First-principles data

With rev-vdW-DF2, we obtain for the elementary step Ta(CH$_3$OH)(CH$_3$O)$_4$N(ad) → Ta(CH$_3$O)$_4$N(ad) + CH$_3$OH(ad) on ε-TaN(10$\bar{1}$1) terminated by N atoms (remark: the barrier may be far too high, as the path may not begin at the reactant's lowest pose) a d(Ta–O) at the transition state for the bond being cleaved of 2.78 Å, an imaginary frequency of the transition state (magnitude, rigid slab) of 51 cm⁻¹, a transition-state net Bader charge of the adsorbate of -1.22 e and a ZPE correction to the forward barrier of -0.06 eV.